Calculated properties

compound  space group  case  method  remark  result
PdSiS3  C2/m  -  rVV10  -  reciprocal of the direction-averaged inverse hole effective mass 1.298 m_e; VRH shear modulus G 12.40 GPa; E_VRH 32.69 GPa; maximum zone-centre vibrational frequency of the computational cell 534.1 1/cm; polycrystalline Poisson's ratio ν (Hill average) 0.318
Ta2WMo  P4/mmm  -  r2SCAN  -  in-plane ρ0 × λ (⊥ c) 6.599 10⁻¹⁶ Ω m²; out-of-plane (c-axis) ρλ product 7.022 10⁻¹⁶ Ω m²
TaAu4  C2/m  on the lattice of VAu4  HSE06  -  calculated electronic band gap 0.0 eV
Cs3Ag2Cl2Br3  I4/mmm  -1% uniaxial strain along [110]  r2SCAN+SOC  -  V/N 37 Å^3/atom
Pd2In  Fd-3m  -  TPSS  -  average DOS within approximately ±0.2 eV of the Fermi level 0.716 states/eV per atom
YRhBC  P4/nmm  -  PBEsol  -  V/N 13 Å^3/atom
PdAl  P213  -  OFR2  -  average DOS within approximately ±0.2 eV of the Fermi level 0.266 states/eV per atom
MoNb2Si2  P4/mbm  -  r2SCAN  -  room-temperature resistivity 41 μΩ cm
In5GaN6  P2/m  -  WC  -  calculated electronic band gap 0.0 eV
Hf2NbSe2Te4  P3m1  -  rVV10  without LO-TO splitting  top zone-centre optical mode 232 1/cm
GaBP2  P3m1  -  PBEsol  -  VRH shear modulus G 81.62 GPa; E_VRH 197.0 GPa; elastic stiffness constant C11 218.1 GPa; elastic stiffness constant C12 52.23 GPa; elastic stiffness constant C13 41.20 GPa
NiWSe4  P2/c  -  BEEF-vdW  -  E_f -0.1 eV/atom